DFT results

compound	system	functional	remark	result
the reaction N2* → 2 N* on Mo(110) precovered with 12.5 NH per nm²	1.12 nm² cell	harmonic transition-state theory on optB88-vdW//rev-vdW-DF2	the same calculation in rev-vdW-DF2 missed its lab check on clean surfaces' barriers; the layer rearranges into a higher form than its reference, and a lower one may exist	log10 k$_{f}$(200 °C) in s⁻¹ -0.6; log10 k$_{f}$(300 °C) in s⁻¹ 1.6; log10 k$_{f}$(400 °C) in s⁻¹ 3.2; log10 of the reverse rate coefficient in s⁻¹ per surface site at 300 °C, for unit coverages of the reacting species -12.0; common logarithm of the reaction probability per surface collision from the gas phase at 300 °C, layer blocking not included -9.3
CHCHCHCH* + O* → CHCHCHC* + OH* on Ru(0001)	-	harmonic transition-state theory on rev-vdW-DF2	this method missed its lab check on barriers	lg(k$_{f}$/s⁻¹) at 200 °C, site-normalised, unit coverages -1.3; lg(k$_{f}$/s⁻¹) at 300 °C, site-normalised, unit coverages 1.3; lg(k$_{f}$/s⁻¹) at 400 °C, site-normalised, unit coverages 3.1; log10 of the reverse rate coefficient in s⁻¹ per surface site at 300 °C, for unit coverages of the reacting species 4.1
SiFI* → SiI* + F* on C49 TiSi$_{2}$(021) (Si-terminated, a < c < b setting)	-	harmonic transition-state theory on rev-vdW-DF2	this method missed its lab check on barriers	log10 k$_{f}$(200 °C) in s⁻¹ 4.7; log10 k$_{f}$(300 °C) in s⁻¹ 6.1; log10 k$_{f}$(400 °C) in s⁻¹ 7.1; log10 of the reverse rate coefficient in s⁻¹ per surface site at 300 °C, for unit coverages of the reacting species 4.0
reaction Ti(CH3CH(CH3)O)2(NH)* + H* → Ti(CH3CH(CH3)O)(NH)* + CH3CH(CH3)OH* on N/Ti-terminated TiN(100)	-	harmonic transition-state theory on RPBE//rev-vdW-DF2	the saddle is only one stage's, and another may be higher; DFT didn't follow the whole path	lg(k$_{f}$/s⁻¹) at 200 °C, site-normalised, unit coverages -4.8; lg(k$_{f}$/s⁻¹) at 300 °C, site-normalised, unit coverages -1.8; lg(k$_{f}$/s⁻¹) at 400 °C, site-normalised, unit coverages 0.3